ScGaAl2O6 [R3] by DFT-PBE -> effective mass of electrons 0.43 m_0
CdMg3S4 [P-43m], biaxially strained by -3% in the (111) plane by DFT-PBEsol -> effective mass of electrons 0.23 m_0
GaInN2 [P3m1], +1.5% strain applied along the [1-100] axis by DFT (LDA) -> effective mass of electrons 0.07 m_0
BiSbSTe2 [R3m] by WC -> effective mass of electrons 0.22 m_0
Zr2LaKO6 [I-42m], -3.6% (001) biaxial strain, out-of-plane dimension fixed by DFT-PBEsol -> effective mass of electrons 1.08 m_0
AlInO3 [R32], +1% (0001) biaxial strain, out-of-plane dimension fixed by DFT-PBEsol -> effective mass of electrons 0.25 m_0
Al2Ga3InN6 [Cm], +1% strain applied along the [010] axis by DFT (r2SCAN) -> effective mass of electrons 0.21 m_0
GaScN2 [P3m1], lattice fixed to that of InGaN2 by SCAN -> effective mass of electrons 0.21 m_0